Computed values

Compound; Space group; System; Functional; Remark; Result
D022-Ga₃Ti; -; cell and coordinates from the r²SCAN meta-GGA; HSE06; -; mean Fermi velocity 8.20 ×10⁵ m/s
a-In-Ga-O (cation ratio In:Ga = 1:2); -; O atom (bonded to 3 In and 1 Ga at 2.10 to 2.23 Å), melt-quench model no. 1, without defects; r2SCAN with semicore states; "such values missed their lab check; a learned potential made the glass"; quadrupole coupling C_Q of ¹⁷O -1.71 MHz
bare Cu(111) slab; -; "reaction MoO2Cl2 → MoO2Cl* + Cl* at a full inhibitor layer of acetylacetone (enol) (bound by Hacac → C5H7O2* + ½ H2; 2.7 per nm²), in-plane cell area 1.48 nm², pressure of the gas 10 Pa"; transition-state theory on r2SCAN+rVV10; "not checked against measurements; from a constrained structure, not a true saddle; the adsorbed precursor is ionized, so this holds only at about one per cell; the inhibitors move aside, over an unknown barrier; the top may be a constrained point on the way into the layer; with estimated vibrations"; "Arrhenius activation energy of the reaction from the adsorbed state (400 °C) 0.13 eV; log10 of the prefactor of the reaction from the adsorbed state in s⁻¹ (400 °C) 12.2; log10 of the rate constant of the reaction from the adsorbed state in s⁻¹ (400 °C) 11.2; log10 of the forward rate per site in s⁻¹, ignoring the reverse reaction (400 °C) 3.3"
a-In–Ga–Zn–O with cation ratio In:Ga:Zn = 1:3:2; -; "O atom (bonded to 2 Ga and 1 Zn; 3.91 Å from the defect) at an O vacancy holding one H (charge -1; as H on metal; the missing O was bonded to 1 Ga and 3 Zn; nearest metals Ga at 1.6 Å, Zn at 1.6 Å, Ga at 2.0 Å, Ga at 3.2 Å and Ga at 3.3 Å)"; LAK on r2SCAN geometries; "such values missed their lab check; a learned potential made the glass; it may ionize in a larger cell; metals trap two of the electrons, and in HSE06 such forms are almost never as stable as charge +1"; quadrupole coupling C_Q of ¹⁷O 5.58 MHz
gaseous MoCl5(NCO); -; name: pentachloro(isocyanato)molybdenum; binary-encounter-Bethe (BEB) theory on Hartree-Fock orbitals with an ωB97M-V threshold; "not checked against measurements; Hartree-Fock's electronic state may differ from DFT's"; "total electron-impact ionization cross section at 12 eV 0.266 Å²; total electron-impact ionization cross section at 15 eV 2.14 Å²; total electron-impact ionization cross section at 20 eV 7.03 Å²; total electron-impact ionization cross section at 30 eV 14.3 Å²; total electron-impact ionization cross section at 50 eV 20.6 Å²; total electron-impact ionization cross section at 70 eV 22.2 Å²"
orthorhombic Sn₆Au₄K; Fddd; relaxed using the r2SCAN functional, a the shortest axis and c the longest; HSE06; -; ballistic conductance per area (across the (111) plane) 0.326 ×10¹⁵ S/m²
bare bixbyite In2O3(111); -; reaction In* + WCl6(g) → [1 W in In's place, with 3 Cl adsorbed]* + InCl3(g) at a top In atom (originally bonded to 5 O), 1.78 nm² cell; ωB97M-V//r2SCAN+rVV10; not checked against measurements; reaction energy of the conversion -6.47 eV
isolated neutral H–La atom pair; -; lowest-energy electronic solution found, head-on encounter, energy as E_CM; scalar-relativistic Hartree-Fock; not checked against measurements; "distance of closest approach (at 1 eV) 1.439 Å; distance of closest approach (at 3 eV) 1.313 Å; distance of closest approach (at 10 eV) 1.085 Å; distance of closest approach (at 30 eV) 0.843 Å; distance of closest approach (at 100 eV) 0.583 Å; distance of closest approach (at 300 eV) 0.3748 Å"
gas-phase reaction CH3C(CH2)OH → CH3C(CH2)O + H; -; -; ωB97M-V//PBE0-D3(BJ); -; reaction enthalpy at 298 K 352.7 kJ/mol
a-Si₃N₄ surface bearing 4.3 NH₂ groups and 4.3 NH groups per nm²; -; "reaction N-H* + MoCl5 → N-MoCl4* + HCl at a full inhibitor layer of dichlorodimethylsilane (bound by SiMe2Cl2 + H* → SiC2H6Cl* + HCl; 2.6 per nm²), less one molecule per cell,, in-plane cell area 1.16 nm², pressure of the gas 10 Pa"; transition-state theory on r2SCAN+rVV10; "not checked against measurements; its edge-sharing tetrahedra may be unusually reactive; one patch of a glass that a learned potential made; the slab has a lower form; with estimated vibrations"; "Arrhenius activation energy of the reaction from the adsorbed state (400 °C) 1.13 eV; log10 of the prefactor of the reaction from the adsorbed state in s⁻¹ (400 °C) 13.2; log10 of the rate constant of the reaction from the adsorbed state in s⁻¹ (400 °C) 4.8; log10 of the reverse rate constant in s⁻¹ (400 °C) 5.1; log10 of the reaction probability per collision (400 °C) -5.5"
reactant adduct of the vapor-phase abstraction step RhH(CO)₄ + H → Rh(CO)₄ + H₂; -; multiplicity = 2; PW6B95-D3(BJ)//ωB97X-D3(BJ); not checked against measurements; enthalpy at 298 K relative to the separated reactants 0.2 kJ/mol
amorphous In-Zn oxide (In:Zn = 1:3); -; "O atom (bonded to 1 In and 3 Zn; 3.27 Å from the defect) at an O vacancy (charge +2; the missing O was bonded to 3 In and 1 Zn; nearest metals Zn at 1.7 Å, In at 2.6 Å, In at 2.7 Å, In at 2.8 Å and Zn at 3.2 Å)"; r2SCAN; "not checked against measurements; a learned potential made the glass; includes a lasting rearrangement of the glass; without the cell's charged background, about 0.2 eV higher per unit of positive charge; with the core hole its sign may differ"; "initial-state O 1s binding-energy shift (relative to its element's mean in the defect-free film) 0.14 eV; initial-state O 1s binding-energy shift (relative to the same atom without the defect) 0.17 eV"